Simulation summary

r²SCAN predicts that the (100) Ru₂Rh₃Pt₄ surface [No. 12] (5.5 Å slab) has an electronic density of states near the Fermi level (within about 0.2 eV) of 1.371 states/eV per atom.
r²SCAN predicts that the (001) surface of SrMg2Ag [Cmcm] (8.4 Å film) has an electronic density of states near the Fermi level (within about 0.2 eV) of 0.524 states/eV per atom.
WC predicts that the (11-20) RuCoNi₂ surface [No. 187] (5.1 Å slab) has an electronic density of states near the Fermi level (within about 0.2 eV) of 1.603 states/eV per atom, a spin polarization P close to the Fermi level of -42.49 % and a maximum site-projected spin moment of 1.942 μ_B.
LDA predicts that the (100) ZrCoCu₂ surface [No. 139] (7.2 Å slab) has an electronic density of states near the Fermi level (within about 0.2 eV) of 0.752 states/eV per atom.
GGA-PBEsol gives the (010) surface of La3Au2Si4 [C2/m] (8.5 Å film) an electronic density of states near the Fermi level (within about 0.2 eV) of 0.560 states/eV per atom.
BEEF-vdW gives the (110) surface of Zr2AuAg [P4mm] (9.8 Å film) an electronic density of states near the Fermi level (within about 0.2 eV) of 0.805 states/eV per atom.
HSE predicts that a (110) thin film of Fe₅WSi₄ (roughly 8 angstroms thick, using the ordered phase's crystallographic axes) has an electronic density of states near the Fermi level (within about 0.2 eV) of 0.296 states/eV per atom.
mBEEF gives FeIr₃Ga₂ [No. 123] an electronic density of states near the Fermi level (within about 0.2 eV) of 0.302 states/eV per atom, a spin polarization P close to the Fermi level of -39.78 % and a maximum site-projected spin moment of 3.335 μ_B.
HSE gives the (110) Ti₅CN₄ surface [No. 139] (8.4 Å slab) an electronic density of states near the Fermi level (within about 0.2 eV) of 0.284 states/eV per atom.
HSE gives the (100) Ag₂Cu₅ surface [No. 139] (6.9 Å slab) (remark: doubtful) an electronic density of states near the Fermi level (within about 0.2 eV) of 0.239 states/eV per atom.
optB88-vdW predicts that the (110) TiSnS₃Se surface [No. 44] (5.0 Å slab) has an electronic density of states near the Fermi level (within about 0.2 eV) of 0.260 states/eV per atom.
r2SCAN+rVV10 gives Zr₂CoGe₂ [No. 12] an electronic density of states near the Fermi level (within about 0.2 eV) of 0.607 states/eV per atom.
r²SCAN gives MnAu₂Ag [No. 119] an electronic density of states near the Fermi level (within about 0.2 eV) of 0.332 states/eV per atom, an average band velocity magnitude at E_F of 9.014 10⁵ m/s, a spin polarization P close to the Fermi level of -20.01 % and a maximum site-projected spin moment of 4.402 μ_B.
r2SCAN+rVV10 predicts that the (110) Ca₃RhSn₃ surface [No. 12] (8.4 Å slab) has an electronic density of states near the Fermi level (within about 0.2 eV) of 0.399 states/eV per atom.
rev-vdW-DF2 predicts that the (110) ScTiIrNi surface [No. 216] (10.9 Å slab) has an electronic density of states near the Fermi level (within about 0.2 eV) of 0.833 states/eV per atom.
r²SCAN predicts that the (010) Hf₆In₅Sb surface [No. 65] (13.2 Å slab) has an electronic density of states near the Fermi level (within about 0.2 eV) of 0.641 states/eV per atom.
r2SCAN+SOC gives the (101) Ba₅Sr₄Mg surface [No. 123] (17.2 Å slab) an electronic density of states near the Fermi level (within about 0.2 eV) of 1.498 states/eV per atom.
LDA gives YNiCuSi₂ [No. 119] an electronic density of states near the Fermi level (within about 0.2 eV) of 0.386 states/eV per atom.
HSE predicts that NiSnBi [No. 166] has an electronic density of states near the Fermi level (within about 0.2 eV) of 0.282 states/eV per atom.
GGA-PBEsol predicts that the (0001) Ba₃Sr₃Ca surface [No. 176] (13.7 Å slab) has an electronic density of states near the Fermi level (within about 0.2 eV) of 1.544 states/eV per atom.
LDA gives Pt₂PdGe₄ [No. 166] an electronic density of states near the Fermi level (within about 0.2 eV) of 0.344 states/eV per atom.
r²SCAN gives the (010) Hf₅Ga surface [No. 65] (19.6 Å slab) an electronic density of states near the Fermi level (within about 0.2 eV) of 1.244 states/eV per atom.
r²SCAN predicts that a (010) film of Y2ScRh3 (about 14 Å thick ({110} on the underlying cubic axes)) (remark: doubtful) has an electronic density of states near the Fermi level (within about 0.2 eV) of 0.556 states/eV per atom.
r2SCAN+D3(BJ) predicts that the (100) Ca₆Zn₅Sn surface [No. 71] (7.7 Å slab) has an electronic density of states near the Fermi level (within about 0.2 eV) of 0.702 states/eV per atom.